{"compound": "La2PtCu3Al4", "space_group": "P-4m2", "system": "silicon-on-aluminum substitution (site 2 of 3), substituted fraction x = 1/16", "method": "DFT-HSE06", "DOS within ~0.4 eV of E_F [states/eV per atom]": 0.509}
{"compound": "WTi3O8", "space_group": "C2/m", "system": "neutral oxygen monovacancy (site 1 of 3), supercell of 36 atoms", "method": "DFT-HSE06", "DOS within ~0.4 eV of E_F [states/eV per atom]": 0.119, "spin polarization near E_F [%]": 41.05, "total magnetic moment per cell [μ_B]": 2, "largest local magnetic moment (spin contribution) [μ_B]": 0.556}
{"compound": "Nb3B4", "space_group": "C2/m", "system": "carbon-on-boron substitution (3-fold site), substituted fraction x = 1/20", "method": "HSE03", "DOS within ~0.4 eV of E_F [states/eV per atom]": 0.276}
{"compound": "Ba4PoI4", "space_group": "C2/m", "system": "sulfur-on-iodine substitution (5-fold site), substituted fraction x = 1/12", "method": "DFT-r2SCAN", "DOS within ~0.4 eV of E_F [states/eV per atom]": 0.440}